formula & space group & case & functional & remark & result \\
\hline
SiO2 on the polar faces of 4H-SiC & - & C atom (bonded to 1 C at 1.29 Å and 3 Si at 1.95 to 2.04 Å; bonded to the added C; 3.4 Å into the 4H-SiC from the interface at the C face (000-1) of 4H-SiC) at interstitial C (charge +2; 2.3 Å into the 4H-SiC from the interface at the C face (000-1) of 4H-SiC) in a stack & hybrid DFT (HSE06) & one small model of the interface & ground-state intrinsic atomic orbital (IAO) charge on the carbon atom -0.60 e \\
aniline adsorbed on bare hexagonal La2O3(0001) & - & molecular adsorbate, areal density 0.83 nm⁻² & ωB97M-V//r2SCAN+rVV10 & - & adsorption energy (negative if bound) -1.16 eV \\
amorphous multicomponent oxide with In, Ga and Zn cations in a mole ratio of 1:3:2 & - & O atom (bonded to 2 Ga and 1 Zn; 2.80 Å from the defect) at an O vacancy holding one H (charge +1; as H on metal; the missing O was bonded to 1 In and 3 Ga; nearest metals Ga at 1.6 Å, Ga at 2.3 Å, In at 2.4 Å, Ga at 2.5 Å and Ga at 3.1 Å) & DFT (r2SCAN) & not checked against measurements; a learned potential made the glass; without the cell's charged background, about 0.2 eV higher per unit of positive charge; with the core hole its sign may differ & O 1s BE shift (initial state only) vs. mean O BE of the defect-free film 0.52 eV; initial-state oxygen 1s core-electron binding energy minus that of the same atom without the defect -0.11 eV \\
NH2- and H-covered AlN(10-10), each outermost Al bearing one NH2 and each outermost N one H & - & reaction N-H* + HfCl4 → N-HfCl3* + HCl (first ligand exchange), 0.93 nm² surface cell & r2SCAN+rVV10 & this method missed its lab check on barriers; other bonds change too & ΔE‡ (from the adsorbed state) 0.85 eV; ΔETS with reactants at infinite separation as reference -1.39 eV; reverse barrier from an intermediate 0.53 eV; Ea,overall incl. desorption (largest energy increase from any state to a later one) 1.79 eV \\
bare (110) face of molybdenum & - & reaction Hf(NMe2)4 → C8H23HfN4* + H* (by C-H scission; Hf(NMe2)4 = tetrakis(dimethylamido)hafnium) at a full inhibitor layer of acetic acid (bound by AcOH → C2H3O* + O* + ½ H2; 3.9 per nm²), cell footprint 1.54 nm², gas pressure set to 10 Pa & transition-state theory on r2SCAN+rVV10 & not checked against measurements; with estimated vibrations & Arrhenius activation energy referenced to the adsorbed state at 250 °C 0.70 eV; log10(A / s⁻¹) for the reaction from the adsorbed state at 250 °C 9.1; log10 of the rate constant from the adsorbed state in s⁻¹ at 250 °C 2.3; log10 of the reaction probability at 250 °C -8.8 \\
gaseous Fe(CO)4(OH2) & - & name: aquatetracarbonyliron & ωB97M-V//ωB97X-D3(BJ) & not checked against measurements & anion vertical detachment energy (anion consists of loosely bound fragments) 2.96 eV \\
the reaction CH2CH2CH2C* → CHCH2CH2C* + H* on Ir(111) & - & - & harmonic transition-state theory on r2SCAN+rVV10//rev-vdW-DF2 & the same calculation in rev-vdW-DF2 missed its lab check on barriers & log10 of the rate constant of the forward reaction in s⁻¹ at 200 °C 9.7; log10 of the rate constant of the forward reaction in s⁻¹ at 300 °C 10.2; log10 of the rate constant of the forward reaction in s⁻¹ at 400 °C 10.6; lg(k_rev/s⁻¹) at 300 °C, site-normalised, unit coverages 8.8 \\
a single Rh adatom on W(211) & - & - & DFT-PBEsol & the same calculation in r2SCAN+rVV10 missed its lab check on barriers & lowest-barrier direction's hop activation energy 0.525 eV; hopping diffusion barrier E_hop along the next-easiest direction after the easiest 1.591 eV; activation energy for adatom exchange with a surface atom 1.937 eV \\
amorphous InGaZnO4 of low density (5.53 g/cm³) & - & O atom (of a hydroxyl; neighbours Zn at 2.05 Å (which has 4 O), In at 2.12 Å (5 O); H at 0.967 Å; 0.97 Å from the defect) at interstitial H (charge +1; as a hydroxyl; nearest metals In at 2.5 Å, Zn at 2.6 Å, Zn at 2.8 Å, Ga at 2.9 Å and Zn at 3.2 Å) & r2SCAN ΔSCF & a learned potential made the glass; without the cell's charged background, about 0.2 eV higher per unit of positive charge & O 1s core-level binding energy shift relative to the O average in the defect-free film 1.35 eV \\
reaction of NH2OH with GeH2(GeH3)2 in water to give GeH(GeH3)2(ONH2) and H2 & - & undissociated solutes at 1 mol L⁻¹ in pure water, no explicit solvent molecules & DLPNO-CCSD(T)/CBS//B3LYP-D4 plus ωB97M-V/SMD solvation & checked against only a few measurements & reaction free energy at 25 °C 11.0 kJ/mol \\
gas-phase ion-pair formation e⁻ + Mg(vinyl)Cl → Mg(vinyl)⁺ + Cl⁻ + e⁻ & - & - & CCSD(T)//ωB97X-D3(BJ) & not checked against measurements & 0 K thermochemical threshold energy 8.06 eV \\
ClF3 on the Si(100)-(2×1):F surface, one F on every dimer atom & - & coverage 0.85 per nm², reacted: split into Cl (on Si) and 3 × F (on Si), 3 Cl-F bonds opened & HSE06-D3//r2SCAN+rVV10 & not checked against measurements; other products may be lower & adsorption energy with surface reaction, referenced to the gas-phase molecule (exothermic negative) -11.34 eV \\
free-standing 2H-WS2 monolayer with Pb at the S site & - & - & rev-vdW-DF2 & a lower bound, as the guest's own compounds aren't counted; not checked against measurements & formation energy in charge state 0, W-rich conditions, with Pb in equilibrium with fcc Pb 1.97 eV; formation energy in charge state 0, S-rich conditions, with Pb in equilibrium with fcc Pb 3.21 eV \\
alpha-GaN & - & N-site As, charge +1, spin 1/2, about C1 symmetry, nucleus: Ga with 4 N at 1.96 to 1.97 Å, 3.27 Å from the atom with the most spin & PBEsol on HSE06 geometries & the isotropic part lacks core polarization & Fermi contact term for ⁶⁹Ga -13.6 MHz; Ga-69 dipolar hyperfine constant A_dip (A∥ = A_iso + 2A_dip) 1.41 MHz \\
gas-phase reaction GaH2(SiH3) → GaH(SiH3) + H & - & - & CCSD(T)//PBE0-D3(BJ) & not checked against measurements & BDE at 298 K 331.0 kJ/mol \\
methylated a-SiO2 representing SiOCH, with surface densities of 2.8 nm⁻² for Si-CH3 and 1.4 nm⁻² for OH & - & reaction O-H* + benzaldehyde → O-(benzaldehyde·H)*, cell footprint 1.45 nm², gas pressure set to 10 Pa & transition-state theory on rev-vdW-DF2//r2SCAN+rVV10 & this method missed its lab check on sticking probabilities; a lower, reacted state exists; one patch of a glass that a learned potential made; the product can fall back, so it assumes a further step that takes 1 s; the slab may have a lower form & base-10 logarithm of the per-site net rate in s⁻¹ at 150 °C, assuming no competing reactions -10.6; base-10 logarithm of the per-site net rate in s⁻¹ at 250 °C, assuming no competing reactions -10.9; base-10 logarithm of the per-site net rate in s⁻¹ at 350 °C, assuming no competing reactions -11.4; base-10 logarithm of the per-site net rate in s⁻¹ at 450 °C, assuming no competing reactions -11.8 \\
amorphous Al2O3 with 7.2 OH groups/nm² & - & surface O atom (bonded to H and 2 Al; donating an H bond to O; 2.5 Å below the adsorbate-free surface's top heavy atom) beside intact adsorbed SiCl2, adsorbed at a surface density of 0.90 × 10¹⁴ per cm² & r2SCAN+rVV10 & one small patch, and a learned potential made the glass; the surface is metastable, as it has a lower form; at best metastable, as a reacted form is lower; a bond of the surface opens & internuclear distance of the oxygen-hydrogen bond 1.00 Å; d_min(O–Al) 1.78 Å; distance from O to its farthest bonded Al neighbor 1.80 Å; H···acceptor distance of the hydrogen bond donated to O 1.74 Å \\
a (101) superlattice of rutile TiO2 and HfO2 & - & 1 and 1 cation planes in turn, stress-free, space group Pc, the ideal rutile cell's axes & DFT (LDA) & not checked against measurements & lattice constant a 4.657 Å; b-axis lattice constant 4.696 Å; c-axis length 3.066 Å; V/Z 33.52 Å3; maximum angular distortion of the unit cell from 90° 0.3 degrees \\
β-phase Si3N4(0001) with surface densities of 6.0 nm⁻² for fluorine and 6.0 nm⁻² for NH & - & ligand transfer F* + Al(CH3)3 → CH3* + AlF(CH3)2, which hands CH3 to a top Si atom (originally bonded to 3 N and 1 F), 1.50 nm² surface cell & transition-state theory on rev-vdW-DF2//r2SCAN+rVV10 & r2SCAN+rVV10 missed its lab check on barriers; a higher saddle may lie on the way & log10 of the gas-surface reaction rate per open site in s⁻¹ at 1 Torr and 150 °C, gas phase as the initial state -12.9; log10 of the gas-surface reaction rate per open site in s⁻¹ at 1 Torr and 250 °C, gas phase as the initial state -10.8; log10 of the gas-surface reaction rate per open site in s⁻¹ at 1 Torr and 350 °C, gas phase as the initial state -9.3; log10 of the rate constant (s⁻¹) from the adsorbed state at 150 °C -6.3; log10 of the rate constant (s⁻¹) from the adsorbed state at 250 °C -3.0; log10 of the rate constant (s⁻¹) from the adsorbed state at 350 °C -0.7 \\
the aqueous cleavage of the Ti-N bond of Ti(NH2)3-NHTi(NH2)3 (a cluster model of a nitrogen-rich nitride of Ti) by OH⁻ & - & 3 further explicit waters, etchant at 1 mol/L, hydrolysis & LC-ωPBE-D3(BJ)/SMD//B3LYP-D4 & this method missed its lab check; the metal has fewer neighbors than in many solids, so may react far more easily than its film; the metal may hold too few waters; ωB97M-V's barriers on metals are below measured ones; forms with a further bridge, which can be much lower, were left out & Δ‡G at 25 °C (greatest increase from the reactants or any preceding local minimum) 28.4 kJ/mol; log₁₀(k_TST/s⁻¹) per bond (25 °C, [etchant] = 1 M) 7.8 \\
gas-phase reaction Ge(NMe2)4 → Ge(NMe2)3 + NMe2 & - & - & a collision-limit estimate on r2SCAN-D4//PBE0-D3(BJ) & not checked against measurements & maximum possible log10 k∞ at 200 °C, k∞ in s⁻¹ -7.4; maximum possible log10 k∞ at 300 °C, k∞ in s⁻¹ -2.5; maximum possible log10 k∞ at 400 °C, k∞ in s⁻¹ 1.0 \\
removal of one neutral oxygen atom from VO2⁺ in vacuum to leave VO⁺ & - & - & ωB97M-V//ωB97X-D3(BJ) & not checked against measurements; unsure, as CCSD(T) disagrees; the double hybrid and the other functionals disagree & E_diss at 0 K 3.79 eV \\
C3 Y2 & I-43d, #220 & geometry optimized at the r²SCAN level & LAK + Boltzmann transport with a constant mean free path & the same calculation in r2SCAN missed its lab check & low-field Hall coefficient R0 at T = 295 K 15.2 ×10⁻¹⁰ m³/C \\
reaction Ru(EtCp)(dmpd)* + O* → Ru(dmpd)* + cyclo[C(CH2CH3)(O)CHCHCHCH]* on Ru(0001) & - & dmpd: 2,4-dimethylpentadienyl & optB88-vdW//rev-vdW-DF2 & the same calculation in rev-vdW-DF2 missed its lab check; an adsorbed state has a lower form, perhaps behind a barrier; a lower path, on which other bonds change too, may exist; a lower minimum lies just before the saddle; only an estimate, as no saddle converged & activation energy relative to the separately adsorbed reactants 2.34 eV \\